{"formula": "HfZrO₄", "sg": "Pc", "case": "complex of La substituting for Hf and W substituting for Hf (LaHf–WHf), an ordered alloy", "xc": "DFT-HSE06", "remark": "some electrons of La_Hf–W_Hf(-5) may be the host's own; La_Hf–W_Hf(-5) may not be converged; some electrons of W_Hf(-4) may be the host's own", "binding energy (positive if they attract) (La_Hf(-1) + W_Hf(-4) → La_Hf–W_Hf(-5)) [eV]": 0.06}
{"formula": "Ca₂Ta₂O₇(021) surface", "sg": "C2/m", "case": "outermost layer O, subsurface O, from the bulk band edges", "xc": "DFT-HSE06", "ionization energy [eV]": 8.8}
{"formula": "α-CoSO₄(001) surface", "case": "outermost layer a half-occupied layer of Co, subsurface O, from the bulk band edges", "xc": "r2SCAN+U", "electron affinity [eV]": 2.8}
{"formula": "Sr₂NiSi", "sg": "R3m", "xc": "r2SCAN+rVV10", "layer spacing in the crystal [Å]": 8.22, "shortest contact between layers [Å]": 4.69}
{"formula": "Ba₂ScO₃F", "sg": "I4mm", "case": "Sc-on-Ba antisite (ScBa), site 2a at 0 0 0.28", "xc": "r2SCAN with HSE06 band edges", "zero phonon line (hole capture at charge 0) [eV]": 4.15, "relaxation energy (hole capture at charge 0) [eV]": 1.03, "mean phonon energy (hole capture at charge 0) [meV]": 50, "lower bound on the Huang Rhys factor (hole capture at charge 0)": 20.6, "classical barrier to nonradiative capture (hole capture at charge 0) [eV]": 2.35, "emission peak if radiative (hole capture at charge 0) [eV]": 3.12}
{"formula": "ZrS₂(0001) surface", "sg": "P6₃mc", "case": "outermost layer S, subsurface Zr, from the bulk band edges", "xc": "r2SCAN+rVV10", "electron affinity [eV]": 5.3}
{"formula": "Ag₂GeO₃", "sg": "P2₁2₁2₁", "case": "small hole polaron", "xc": "DFT-r2SCAN", "trapping energy [eV]": 0.04, "level above valence band [eV]": 0.46, "distortion energy [eV]": 0.42, "hopping barrier [eV]": 0.04}
{"formula": "Ba₄ZrO₆(011̄2) surface", "sg": "R3̄c", "case": "outermost layer O, subsurface Ba, from the bulk band edges", "xc": "DFT-HSE06", "ionization energy [eV]": 5.2}
{"formula": "Ba5As3", "sg": "P63/mcm", "case": "(10-11) surface, ending in Ba over As, from the bulk band edges", "xc": "DFT-HSE06", "ionization energy [eV]": 2.7}
{"formula": "alpha-PbO", "case": "Bi substituting for Pb (BiPb)", "xc": "DFT-HSE06", "remark": "further charges may be stable", "transition level above valence band (+1/0) [eV]": 1.94, "transition level below conduction band (+1/0) [eV]": 0.02}
{"formula": "SrO₂", "sg": "I4/mmm", "xc": "DFT-r2SCAN", "energy of formation [eV/atom]": -2.1, "lab value": "formation enthalpy = -630.9 kJ/mol, or -2.1798 eV/atom (298 K)"}
{"formula": "BaAl2Te4", "sg": "P4/nbm", "case": "(210) surface, ending in BaTe (out of BaAl2Te2) over Te, Al2Te (out of BaAl2Te2) and Te", "xc": "r2SCAN+rVV10", "tensile surface stress averaged over directions [N/m]": 0.2}